Calculated properties

## bare m-ZrO2(-111) surface, etch step *ZrBr + HBr(g) → *ZrBr-Br + H (on 1 O), where Br is shared with Zr (HBr splitting its H-Br bond; once the site has reacted with 1 HBr), lateral cell area of 1.33 nm²
r2SCAN+rVV10 results
remark: not checked against measurements; a barrierless path may exist; a higher saddle may lie on the way; the saddle covers only a later part of the step
activation energy from an intermediate: 0.32 eV
TS energy relative to separated reactants: -0.43 eV

## SiO2(101) (α-cristobalite, 4.9 single silanols/nm²), reaction O-W(NtBu)2(NMe2)* → O-WH(NtBu)2* + MeN=CH2 (β-hydride elimination; following O-H* + W(NtBu)2(NMe2)2 → O-W(NtBu)2(NMe2)* + HNMe2; the grafted W is bonded to one O of the surface), periodic cell with a 1.63 nm² cross section
r2SCAN+rVV10 results
remark: not checked against measurements
activation energy: 2.33 eV
reverse barrier from the adsorbed products: 0.65 eV

## GaN(0001), with three Cl for every four top Ga atoms, etch step *GaCl2 + HCl(g) → *GaCl2-Cl + H (on 1 N), where Cl is shared with Ga and Ga (HCl splitting its H-Cl bond), 1.05 nm² cell
HSE06-D3(BJ)//r2SCAN+rVV10 results
remark: not checked against measurements; a higher saddle may lie on the way; a lower path may exist; the polar slab has an unscreened field; the saddle covers only a later part of the step
E(TS) − E(adsorbed state): 2.05 eV
TS energy relative to separated reactants: 1.84 eV
overall activation energy, taken as the largest climb from any state to a later one: 2.05 eV

## glassy phosphosilicate network of composition Si32P4O74 with 0.125 P atoms per Si, reaction P=O + HCl → P(Cl)-OH of one molecule with one P=O bond, at the bond with the lowest-energy activated complex found
r2SCAN+rVV10 results
remark: barely checked against measurements; the glass is a bond-switching model; probably about 0.2 eV too low, to judge by coupled cluster on molecules
ΔE‡ relative to the molecule's lowest minimum beside the bond: 1.10 eV